Calculated properties

With HSE06, we obtain for gallium substituting for aluminum near the interface of amorphous Al2O3 on amorphous InGaZn4O7 (a-Al2O3 side, 1.8 Å from interface 2, site with 5 O nearest neighbors) (remark: one site in one model; the glass itself may hold the carrier; involves a charge at which the stack's own anions bond to each other; not converged with the cell's size; this method missed its lab check) a thermodynamic transition level ε(+2/0) relative to the valence band maximum of amorphous InGaZn4O7 of 0.64 eV, a separation between the amorphous InGaZn4O7 conduction-band edge and the +2/0 trap level, E_C − E_t of 1.83 eV, a thermodynamic transition level ε(+2/0) relative to the valence band maximum of amorphous Al2O3 of 0.64 eV and a separation between the amorphous Al2O3 conduction-band edge and the +2/0 trap level, E_C − E_t of 4.80 eV. With HSE06, we obtain for the As_O defect in monoclinic zirconium(IV) oxide (3-fold Zr-coordinated O site, mean distance 2.09 Å, total magnetic moment 1 μB for q = 0 and 0 μB for q = -1) (remark: it has rearranged away from the named sites; one charge is never the lowest (negative U)) an acceptor level (-/0) above E_v of 3.38 eV and an acceptor level (-/0) below E_c of 1.91 eV. Calculations on the aqueous conversion of [TiCl3(OH)(H2O)2]⁻ (octahedral, doublet) to [TiCl3(OH)(H2O)]⁻ (trigonal bipyramidal, doublet) (mass-balanced with liquid-phase water) with ωB97M-V/SMD//B3LYP-D4 with no outer waters (remark: not checked against measurements) yield a standard Gibbs free energy change at 25 °C of 14.0 kJ mol⁻¹. With binary-encounter-Bethe (BEB) theory on G0W0 levels//ωB97X-D3(BJ), we obtain for gaseous HfFCl2 (name: dichlorofluorohafnium) (remark: not checked against measurements) a Maxwellian-averaged ionization rate coefficient at an electron temperature of 2 eV of 3.7e-16 m³/s, a Maxwellian-averaged ionization rate coefficient at an electron temperature of 3 eV of 2.7e-15 m³/s, a Maxwellian-averaged ionization rate coefficient at an electron temperature of 5 eV of 1.7e-14 m³/s and a Maxwellian-averaged ionization rate coefficient at an electron temperature of 10 eV of 8.6e-14 m³/s.